Calculated properties

Crystal	Symmetry	Functional	Result	measured
Pb31OsSe32	Fmm2	r2SCAN+rVV10	ρ 8.29 g/cm3; energy relative to competing phases 54 meV per atom; atomisation energy per atom 3.59 eV atom⁻¹; D(EF) 0.02 per eV per atom	-
Pd3Se4	Cmcm	r2SCAN	ρ 6.06 g/cm3; energy relative to competing phases 56 meV per atom; atomisation energy per atom 3.51 eV atom⁻¹	-
MnAl5	R-3c	r2SCAN	ρ 3.51 g/cm3; energy relative to competing phases 49 meV per atom; atomisation energy per atom 3.64 eV atom⁻¹; D(EF) 0.41 per eV per atom	-
Nd3GaO6	Cmc21	r2SCAN	ρ 6.65 g/cm3; energy relative to competing phases -20 meV per atom	-
BaCuSiTe3	Pc	r2SCAN+rVV10	ρ 5.46 g/cm3; energy relative to competing phases 14 meV per atom; atomisation energy per atom 3.90 eV atom⁻¹	BaCuSiTe3 (monoclinic): density 5.444 g/cm³ (from X-ray cell)
CrGe8As7Te20	Cm	r2SCAN+rVV10	ρ 6.27 g/cm3; energy relative to competing phases 33 meV per atom; atomisation energy per atom 3.03 eV atom⁻¹	-
TiPt5Si	P4/mmm	r2SCAN	ρ 16.40 g/cm3; energy relative to competing phases -29 meV per atom; atomisation energy per atom 6.29 eV atom⁻¹; D(EF) 0.20 per eV per atom	-
Na2MgBr4	Pbam	r2SCAN+rVV10	ρ 3.54 g/cm3; energy relative to competing phases 20 meV per atom; atomisation energy per atom 3.17 eV atom⁻¹	-
SnSe3	P21/m	r2SCAN+rVV10	ρ 5.35 g/cm3; energy relative to competing phases 158 meV per atom; atomisation energy per atom 3.07 eV atom⁻¹	-
pyrochlore Sm2Sn2O7	-	r2SCAN	ρ 7.39 g/cm3; energy relative to competing phases -111 meV per atom	-
Hg2Cd	I4/mmm	r2SCAN+rVV10	ρ 12.45 g/cm3; energy relative to competing phases 0 meV per atom; atomisation energy per atom 0.95 eV atom⁻¹; D(EF) 0.27 per eV per atom	-
Tl4SnI6	P4/mnc	r2SCAN+rVV10	ρ 6.69 g/cm3; energy relative to competing phases -2 meV per atom; atomisation energy per atom 2.61 eV atom⁻¹	-